Computed values

wurtzite ZnO in P63mc, Ag on Zn's site next to Li on Zn's site, charge 0, spin 1, about Cs symmetry; PBEsol on HSE06 geometries; total spin population on the Ag atoms 0.50 electrons; total spin population on the Li atoms 0.00 electrons; total spin population on the O atoms 1.32 electrons; total spin population on the Zn atoms 0.18 electrons